cyclo[CH2CH2CH2CHCH2CH2CHCH] adsorbed on Al/Cu-terminated θ-CuAl2(101) / r²SCAN+rVV10//rev-vdW-DF2 (remark: the same calculation in rev-vdW-DF2 missed its lab check) / E_f (vs. CH4(g), H2(g)) 7.41 eV
O vacancy near the a-Al2O3/monolayer-MoS2 interface, depth 2.6 Å in a-Al2O3 from interface 2, 3-fold Al-coordinated site, E_F = E_V(1L-MoS2), O2 molecule as reference / r²SCAN+rVV10 (remark: one site in one model; not checked against measurements) / ΔE_f, charge state +1 4.54 eV / ΔE_f, charge state 0 6.36 eV
H/Al3Ta(110) (adatom, Al-terminated surface, preadsorbed Ta at 17.9 nm⁻²), supercell area of 1.4 nm² / r²SCAN+rVV10//rev-vdW-DF2 (remark: the same calculation in rev-vdW-DF2 missed its lab check on clean surfaces) / formation energy with H2(g) as the reference state -1.33 eV / change in adsorption energy relative to the clean surface (positive = weaker binding) -1.38 eV
Ni(CH2CHCH2)Cp adsorbed on Ni/Si-terminated NiSi(111) precovered with 5.2 Cl per nm², supercell area of 1.16 nm² / rev-vdW-DF2 (remark: this method missed its lab check on clean surfaces; the search may have missed a lower arrangement of the layer) / formation energy relative to gaseous Ni(CH2CHCH2)Cp -0.68 eV